Computed values

According to HSE06, BiCd2O6As (Cmc21, #36) has a theoretical band gap Eg of 3.69 eV.
At the r2SCAN+U level, CoAgF3 (Pm-3m, #221) shows a volumetric mass density of 5.79 g/cm³ and an energy relative to competing phases of 35 meV atom⁻¹.
At the HSE06 level, Rb2Ag2GeS4 (Fddd) shows a theoretical minimum vertical gap between the valence and conduction bands of 2.93 eV.
According to r2SCAN+rVV10, rock-salt GdAs (remark: the magnetic order is undecided) has a magnetic moment of 0.00 μB per atom.
At the r²SCAN level, Sc3Na3Te2Se4 (R3m, #160) shows a magnetic moment of 0.00 μB per atom.
According to r2SCAN+U, Fe2O3 (C2) has a theoretical band gap Eg of 2.05 eV. As measured, Fe2O3 (α, corundum type, R-3c) has a band gap of 2.1 eV.
According to HSE06, Sc2PtHgSn2 (R3m) has a theoretical minimum vertical gap between the valence and conduction bands of 1.34 eV, a volumetric mass density of 8.77 g/cm³ and an energy relative to competing phases of -55 meV atom⁻¹.
At the HSE06 level, AgPS3 (C2/m, #12) shows a theoretical minimum vertical gap between the valence and conduction bands of 2.65 eV.